Computed values

* regular Ge-O bond adjacent to the HfO2/Ge(001) interface, 0.0 Å into the Ge from interface 1, the upper (001) face of Ge against HfO2, total charge 0, reaction: Ge-O + H2 → Ge-H + H-O: r2SCAN (remark: one path at one site in one model; the bonds that change differ from those named; an end point may not be fully relaxed; only H's modes are counted; not checked against measurements) vibrational zero-point term in the forward activation barrier for ¹H -0.047 eV, zero-point energy correction to the forward activation energy, with deuterium -0.033 eV, zero-point energy correction to the reverse barrier for hydrogen -0.148 eV, ZPE(transition state) − ZPE(final state) for deuterium -0.105 eV, zero-point vibrational energy (ZPVE) correction to the energy of reaction, with H 0.102 eV, zero-point energy contribution to ΔE of reaction, with deuterium 0.072 eV
* Rh(CH2CHCH2)3* → Rh(CH2CHCH2)2(CH2CHCH)* + H* on Rh(111) precovered with 3.8 NH/nm², surface cell area 1.57 nm²: rev-vdW-DF2 ΔE_ZPE‡ for the forward reaction -0.11 eV
* near-interface Ge dangling bond (back bonds: 2 Ge, 1 O) in GeO2 on Ge(001), 0.9 Å into the Ge from interface 1, total charge -1, reaction: Ge-H → H in one of that atom's back bonds: r2SCAN (remark: one path at one site in one model; a carrier stays in the bands, so the reacting atoms have another charge; only H's modes are counted; not checked against measurements) vibrational zero-point term in the forward activation barrier for ¹H -0.052 eV, zero-point energy correction to the forward activation energy, with deuterium -0.037 eV, zero-point energy correction to the reverse barrier for hydrogen -0.019 eV, ZPE(transition state) − ZPE(final state) for deuterium -0.013 eV, zero-point vibrational energy (ZPVE) correction to the energy of reaction, with H -0.033 eV, zero-point energy contribution to ΔE of reaction, with deuterium -0.023 eV
* regular Al–O bond near the Al2O3/Ge(001) interface, 0.9 Å into the amorphous Al2O3 from interface 1, the upper (001) face of Ge against Al2O3, total charge 0, reaction: Al-O + H2O → Al-OH + H-O: r2SCAN (remark: one path at one site in one model; an end point may not be fully relaxed; the end is hardly a minimum; more than one step, with one saddle converged; the path dips below its start; only H's modes are counted, with one too many at the saddle; not checked against measurements) vibrational zero-point term in the forward activation barrier for ¹H -0.028 eV, zero-point energy correction to the forward activation energy, with deuterium -0.020 eV, zero-point energy correction to the reverse barrier for hydrogen -0.008 eV, ZPE(transition state) − ZPE(final state) for deuterium -0.006 eV, zero-point vibrational energy (ZPVE) correction to the energy of reaction, with H -0.020 eV, zero-point energy contribution to ΔE of reaction, with deuterium -0.014 eV
* near-interface Si dangling bond backed by three C, SiO2 on 4H-SiC(1-100), 0.2 Å into the 4H-SiC from interface 1, total charge 0, reaction: Si• + HF → Si-F + H: r2SCAN (remark: one path at one site in one model; the released atom ends up bonded, not free; a higher saddle may be missing; the products have a lower arrangement; only H's modes are counted, with one too many at the saddle; not checked against measurements) vibrational zero-point term in the forward activation barrier for ¹H -0.005 eV, zero-point energy correction to the forward activation energy, with deuterium -0.004 eV, zero-point energy correction to the reverse barrier for hydrogen -0.015 eV, ZPE(transition state) − ZPE(final state) for deuterium -0.011 eV, zero-point vibrational energy (ZPVE) correction to the energy of reaction, with H 0.010 eV, zero-point energy contribution to ΔE of reaction, with deuterium 0.007 eV
* an O vacancy near the interface of amorphous Al2O3 on ZnO(11-20), 2.3 Å into the ZnO from interface 1, total charge 0, reaction: the O vacancy + H2 → 2 H on its cations: r2SCAN (remark: one path at one site in one model; more than one step, with one saddle converged; only H's modes are counted; not checked against measurements) vibrational zero-point term in the forward activation barrier for ¹H -0.115 eV, zero-point energy correction to the forward activation energy, with deuterium -0.081 eV, zero-point energy correction to the reverse barrier for hydrogen -0.054 eV, ZPE(transition state) − ZPE(final state) for deuterium -0.039 eV, zero-point vibrational energy (ZPVE) correction to the energy of reaction, with H -0.061 eV, zero-point energy contribution to ΔE of reaction, with deuterium -0.043 eV
* Si dangling bond bonded to two O atoms and one Si atom near the interface between SiO2 and Si(110), 1.4 Å into the amorphous SiO2 from interface 1, total charge 0, reaction: among the atoms of Si• + H2S, a step that breaks S-H and forms Si-H: r2SCAN (remark: one path at one site in one model; a more direct path may be much lower; the reactants have a lower arrangement; the products have a lower arrangement; only H's modes are counted; not checked against measurements) vibrational zero-point term in the forward activation barrier for ¹H -0.086 eV, zero-point energy correction to the forward activation energy, with deuterium -0.061 eV, zero-point energy correction to the reverse barrier for hydrogen -0.089 eV, ZPE(transition state) − ZPE(final state) for deuterium -0.063 eV, zero-point vibrational energy (ZPVE) correction to the energy of reaction, with H 0.003 eV, zero-point energy contribution to ΔE of reaction, with deuterium 0.002 eV
* O vacancy in the interfacial region of orthorhombic Hf0.5Zr0.5O2(100) on amorphous Al2O3, 5.1 Å into the amorphous Al2O3 from interface 1, total charge +1, reaction: H in the O vacancy → the vacancy + H on a nearby anion: r2SCAN (remark: one path at one site in one model; an end point may not be fully relaxed; only H's modes are counted; not checked against measurements) vibrational zero-point term in the forward activation barrier for ¹H -0.044 eV, zero-point energy correction to the forward activation energy, with deuterium -0.031 eV, zero-point energy correction to the reverse barrier for hydrogen -0.157 eV, ZPE(transition state) − ZPE(final state) for deuterium -0.111 eV, zero-point vibrational energy (ZPVE) correction to the energy of reaction, with H 0.113 eV, zero-point energy contribution to ΔE of reaction, with deuterium 0.080 eV